Simulation summary

formula  symmetry  case  method  formation enthalpy [eV]
tetragonal YFe2BSi  No. 107  neutral Si antisite on the B site, 25 atoms per supercell, pure elements as reference  r2SCAN  -0.5